DFT results

[WC] LiSbSeS in No. 9 (remark: doubtful: it includes the strain energy of another functional's geometry): LiSbS2–LiSbSe2 mixing energy (C2/c endmembers as reference) = 7.977 meV per atom
[DFT-PBE] Ni2GeSi in P21/m: volume per atom = 13.0 Å3/atom
[PBE+D3(BJ)] PtS2 in No. 164, freestanding sheet, 2L: average electron effective mass = 0.37 m_e
[DFT (LDA)] WMoS2Te2 in No. 187, Bi incorporated on the Te sublattice, site fraction 1/8 (remark: doubtful: it includes the strain energy of another functional's geometry): ΔE_sub = 1.06 eV